Calculated properties

TiNb3O [P4/nmm] by PBEsol → E_form -0.95 eV/atom
Th3Sb4 [I-43d], (321) surface by r²SCAN → surface energy 0.95 J/m^2
CuO4PbSiTl [P2_1/c, No. 14] by r²SCAN+U → compression modulus 20 GPa
CaN2Sn [R-3m, No. 166] by r²SCAN → ρ_calc 5.94 g/cm^3, decomposition energy ΔEd (compound minus competing phases) -85 meV/atom, cohesive energy per atom 4.33 eV/atom
MgMoN2 [P63/mmc], (10-10) surface by r²SCAN → ionization potential 3.37 eV
O2SbTl [Pbcm, No. 57] by r²SCAN → magnetic moment 0.00 μ_B/atom
ThSeS [F-43m], (111) surface by r²SCAN+rVV10 → surface energy 0.61 J/m^2
Al2Ni [Fm-3m, No. 225] by linear response in r²SCAN → dimensionless e-ph coupling constant 0.33
MnNiO6Tl2 [R3, No. 146], (0001) surface by r²SCAN+U (remark: may be polar) → surface energy 1.16 J/m^2
chalcopyrite ZnGeSb2 [I-42d] by r²SCANh → E_form -0.08 eV/atom
GeBr2 [Cmcm] by r²SCAN+rVV10 → magnetic moment 0.00 μ_B/atom
MnGeN2 [Pna21] by r²SCAN → cell volume per atom 11.8 Å³ per atom
B2BeN2 [P3m1, No. 156] by r²SCAN → magnetic moment 0.00 μ_B/atom
GaGe3Li3Mo2Nb2Ru4 [Cm, No. 8] by HSE06 → calculated band gap 0.00 eV
Na2MgTe2 [Ibam] by r²SCAN+rVV10 → E_form -1.07 eV/atom
zinc telluride by r²SCAN → ρ_calc 5.61 g/cm^3, decomposition energy ΔEd (compound minus competing phases) -402 meV/atom, cohesive energy per atom 2.44 eV/atom [experiment: density = 5.636 g/cm³ (300 K), cohesive energy = 109 kcal/mol]
Zn3GaAl4 [R-3m] by PBEsol → E_form 0.02 eV/atom
WO3 [P6] by r²SCAN+U → magnetic moment 0.00 μ_B/atom
AlNaTe3 [Pnma, No. 62], temperature: 600, bands: hse06, carriers: electrons, doping: 19 by r²SCAN's bands fitted to HSE06's (with spin-orbit coupling) → HSE06+SOC band gap of the bands used 1.50 eV
scandium monotelluride [Fm-3m, No. 225] by r²SCAN → E_form -1.26 eV/atom
KAgSe2 [P21/c] by r²SCAN+rVV10 → E_form -0.54 eV/atom
indium(III) selenide [P-3m1, No. 164] by HSE06 with spin-orbit coupling → offset of the lowest direct bandgap above the fundamental bandgap (HSE06 hybrid functional with spin–orbit interaction) 0.53 eV, decrease in the HSE06 bandgap on including SOC 0.01 eV
wurtzite AlN [P63mc] by HSE06 → calculated band gap 5.62 eV [experiment: band gap = 6.3 eV (wurtzite, 298 K)]
SSe11 [C2, No. 5] by r²SCAN+rVV10 → ρ_calc 4.68 g/cm^3, decomposition energy ΔEd (compound minus competing phases) 9 meV/atom, cohesive energy per atom 2.72 eV/atom